DFT-r2SCAN gives Lu2TaNbO8 (P-1) an E_f of -3.51 eV per atom.
MACE-MPA-0 (machine-learned potential) gives ordered Sr0.5Ca0.5Bi3 (Cmmm) (Cmmm ordering) a transverse wave speed cT in a polycrystalline solid of 1.057 km s⁻¹ and a Debye temperature ΘD from the average sound velocity of 111.9 K.
PET-MAD-S 1.6+D3(BJ) (machine-learned potential) gives ZrTeSe4 (C2/m) a volume per atom of 26.7 A^3/atom.
HSE06+BSE predicts that CsRb2AsO4 (I-42m) (on the lattice of CsK2AsO4) has a ground-state direct-exciton binding energy of 0.986 eV and a real part of the complex refractive index at 589 nm with excitonic effects of 1.754.
DFT-HSE06 gives BaSrZr3O8 (Cm) (remark: doubtful) a direction-averaged hole mass mh (harmonic mean) of 3.137 m_0.
DFT-PBEsol gives BiTeSe3 (P21/m) (under 1 GPa) a mean density of states in a window of roughly ±0.2 eV centred on EF of 0.348 states/eV per atom.
DFT-PBEsol gives In2Ga2P3As (Pm) (+1.5% (001) biaxial strain, out-of-plane dimension fixed) an E_strained − E_unstrained of 4.973 meV/atom and a ⟨σ∥⟩ (tension positive) of 2.296 GPa.
HSE06@PBE predicts that a 2D form of SnZnSe2 has a computed minimum direct energy gap of 2.242 eV.
DFT-HSE06 predicts that V10NbW (C2/m) (Immm ordering) has a computed band gap of 0.00 eV.
DFT-HSE06 predicts that Zr2CoPdSi2 (C2/m) has a volume per atom of 15.4 A^3/atom.
TPSS predicts that Mg2SnO4 (C2/m) has a CBM effective mass of 0.29 m_0.
HISS gives MnFe2Co4Pt2 (P3m1) ((0001) biaxial strain, ε = +2%) (remark: doubtful: the cells may be in different spin or electronic states, so their differences needn't come from the stated change) a mean density of states in a window of roughly ±0.2 eV centred on EF of 0.256 states/eV per atom, an electron spin polarization in an energy window around EF of -17.15 % and a maximum local spin moment of 3.902 μB.
r2SCAN+D3(BJ) gives LaFCl2 (R3m) (at 4 GPa) a volume per atom of 21.3 A^3/atom.
TASK predicts that CdI2-type titanium ditelluride (+0.5% [11-20] uniaxial strain) has a mean density of states in a window of roughly ±0.2 eV centred on EF of 0.356 states/eV per atom and a mean carrier speed at the Fermi energy of 3.909 10⁵ m/s.
MACE-MPA-0 (machine-learned potential) predicts that CsAuHgTe2 (Cmme) has a volume per atom of 39.7 A^3/atom.
PET-OMAD-S (machine-learned potential) gives La3LuBiSb3 (Amm2) ((001) biaxial strain, ε = -0.75%) (remark: doubtful: it relaxed to a cell whose proportions differ from the given one's by over 8%) an E_strained − E_unstrained of 0.988 meV/atom and a ⟨σ∥⟩ (tension positive) of -0.601 GPa.